DFT-PBEsol predicts that MgSnPAs (space group Cc) has a reciprocal of the direction-averaged inverse hole effective mass of 0.188 mₑ, a polycrystalline shear modulus in the Voigt-Reuss-Hill approximation of 23.59 GPa, a modulus of elasticity (Hill average) of 62.02 GPa, an isotropic Poisson ratio (VRH) of 0.315 and an aggregate compressional wave velocity VP of 4.696 km s⁻¹.